Computed values

Zr3TiN4 (Pm-3m) was studied in DFT-r2SCAN, where its incompressibility equals 260 GPa.

Within DFT-r2SCAN, stannite Cu<sub>2</sub>ZnGeTe<sub>4</sub> is found to have an incompressibility of 54 GPa.

Ta<sub>2</sub>Pt<sub>3</sub>Se<sub>8</sub> (Pbam) was studied in DFT-r2SCAN, where its incompressibility equals 30 GPa.

Ti<sub>5</sub>Ru (P4/mmm) was studied in DFT-r2SCAN, where its incompressibility equals 132 GPa.

ZrTaC<sub>2</sub> (I4<sub>1</sub>/amd) was studied in DFT-r2SCAN, where its incompressibility equals 284 GPa.

Within DFT-r2SCAN, Nb5Al (Cmmm) is found to have an incompressibility of 167 GPa.

Within r2SCAN+rVV10, Li<sub>3</sub>Ba<sub>3</sub>Ag<sub>2</sub> (Cmcm) is found to have an incompressibility of 17 GPa.

Within DFT-r2SCAN, BaCeN<sub>2</sub> (P6<sub>3</sub>/mmc) is found to have an incompressibility of 114 GPa.

Fe<sub>5</sub>Co<sub>2</sub> (R-3m) was studied in DFT-r2SCAN, where its incompressibility equals 196 GPa.

ScCrO<sub>3</sub> (R3c) was studied in r2SCAN+U, where its incompressibility equals 204 GPa.

Na<sub>5</sub>Gd<sub>4</sub>Si<sub>4</sub>O<sub>16</sub>F (I-4) was studied in DFT-r2SCAN, where its incompressibility equals 111 GPa.

Y<sub>2</sub>Se<sub>3</sub> (Fddd) was studied in r2SCAN+rVV10, where its incompressibility equals 46 GPa.

Within DFT-r2SCAN, Cu<sub>2</sub>ZnSiSe<sub>3</sub>S (Cm) is found to have an incompressibility of 76 GPa.

YIrAl (P-62m) was studied in DFT-r2SCAN, where its incompressibility equals 128 GPa.

MnRuSn (C2/m) was studied in DFT-r2SCAN, where its incompressibility equals 147 GPa.

Sn<sub>3</sub>Se<sub>3</sub>S (P2<sub>1</sub>/m) was studied in r2SCAN+rVV10, where its incompressibility equals 34 GPa.

NdGa<sub>3</sub>(BO<sub>3</sub>)<sub>4</sub> (R32) was studied in DFT-r2SCAN, where its incompressibility equals 192 GPa.

Within DFT-PBEsol, LaAgIn<sub>5</sub> (P4/mmm) is found to have an incompressibility of 60 GPa.

Within DFT-r2SCAN, Nd<sub>2</sub>RhAg (P2<sub>1</sub>/m) is found to have an incompressibility of 72 GPa.

HfZr<sub>5</sub>N<sub>4</sub> (C2/m) was studied in DFT-r2SCAN, where its incompressibility equals 192 GPa.

Sc<sub>5</sub>AsTe<sub>5</sub> (C2/m) was studied in r2SCAN+rVV10, where its incompressibility equals 61 GPa.

LiOsF<sub>6</sub> (R-3) was studied in DFT-r2SCAN, where its incompressibility equals 18 GPa.

Zn<sub>3</sub>Al<sub>2</sub>S<sub>6</sub> (Cm) was studied in DFT-r2SCAN, where its incompressibility equals 54 GPa.

Within DFT-r2SCAN, LiPdBi2 (P-3m1) is found to have an incompressibility of 43 GPa.

Within r2SCAN+rVV10, CrTeBr (Pmmn) is found to have an incompressibility of 30 GPa.

Ba<sub>2</sub>CaBi<sub>2</sub> (Cmc2<sub>1</sub>) was studied in DFT-r2SCAN, where its incompressibility equals 25 GPa.

Cs<sub>2</sub>HfTe<sub>3</sub>O<sub>12</sub> (R-3m) was studied in DFT-r2SCAN, where its incompressibility equals 124 GPa.

Within DFT-r2SCAN, RhSn (P213) is found to have an incompressibility of 160 GPa.

Within r2SCAN+rVV10, CrPTe<sub>3</sub> (C2/m) is found to have an incompressibility of 29 GPa.

Within DFT-r2SCAN, matlockite-type SrClF is found to have an incompressibility of 54 GPa. Measurements on it find a bulk modulus of 61 GPa.

Within DFT-r2SCAN, Pd<sub>3</sub>As (I-4) is found to have an incompressibility of 164 GPa.

Within DFT-r2SCAN, Na<sub>3</sub>AlP<sub>2</sub> (Ibam) is found to have an incompressibility of 30 GPa.